compound	method	shortest bond from adsorbate Ti to surface Si [Å]	shortest bond from adsorbate Ti to surface Ti [Å]	longest Ti-C bond length within the adsorbate [Å]	longest C-C bond length within the adsorbate [Å]
TiCp adsorbed on Si/Ti-terminated Ti5Si3(0001)	rev-vdW-DF2	2.63	2.65	2.37	1.43